First-principles data

According to PBEsol, EuLi4P3 (P4/mmm) has an elastic tensor component C13 of 22.73 GPa, an elastic tensor component C33 of 77.81 GPa, an elastic tensor component C44 of 43.78 GPa, a maximum local spin moment of 6.663 μ_B, a Poisson's ratio ν_H in the Hill approximation of 0.181 and a polycrystalline longitudinal elastic wave velocity v_l of 5.362 km s⁻¹.

At the r2SCAN level, TiGeO4 (I-4) (+1.5% biaxial strain in the (001) plane) (remark: doubtful) shows a hole eff. mass (directional harmonic avg.) of 3.239 m₀.

According to r2SCAN+rVV10, NbReS3Se (P3m1) has a volume of 19.2 Å³/atom.

According to LDA, Cu6InSn (P-6m2) has a volume of 13.4 Å³/atom.

At the MACE-MPA-0 (machine-learned potential) level, Ba2GaNbO6 (P4/mmm) (-0.8% uniaxial strain along [100]) shows a volume of 13.8 Å³/atom.

According to r2SCAN+rVV10, HfSeHBr (R3m) has an E_f of -1.36 eV atom⁻¹.

At the PBEsol level, RbBrCl2 (R-3m) (+2% biaxial strain in the (0001) plane) shows a volume of 30.4 Å³/atom.

According to optB88-vdW, Au5Cu3 (P4/mmm) has an E_f of -0.05 eV atom⁻¹.

According to MGGAC, InAlTe2 (I4/mcm) (remark: doubtful: the gap is so narrow that the bands may be crossed or inverted) has a calculated E_g (direct) of 0.084 eV.

At the PBEsol level, KScBi2O6 (R3) shows a hole eff. mass (directional harmonic avg.) of 1.073 m₀, a G_VRH of 44.15 GPa, a Young's modulus (Voigt–Reuss–Hill average) of 116.5 GPa, an elastic tensor component C11 of 192.5 GPa and an elastic tensor component C12 of 102.7 GPa.

According to r2SCAN, PbIn2SnO6 (R-3) (at 3 GPa) has a volume of 15.4 Å³/atom.

According to optB88-vdW, Mo2VReS8 (Imm2) (+2.4% biaxial strain in the (010) plane, other dimensions held) (remark: doubtful: the gap is so narrow that the bands may be inverted) has a CBM effective mass of 0.77 m₀.

At the PBEsol level, Bi3RuAl2O9 (P-3m1) shows an average DOS within approximately ±0.4 eV of the Fermi level of 0.299 states/eV per atom, a spin polarization around the Fermi energy of -48.69 % and a maximum local spin moment of 0.638 μ_B.

At the MACE-MPA-0 (machine-learned potential) level, Li2InBiCl6 (R-3) shows a volume of 29.9 Å³/atom.

At the r2SCAN level, BaNiSi (P2_13) shows a volume of 22.5 Å³/atom.

According to EAM (force field), Fe2Co7 (P-31m) has a lowest ω_opt(Γ) (< 0 if imaginary) of 103.6 cm⁻¹.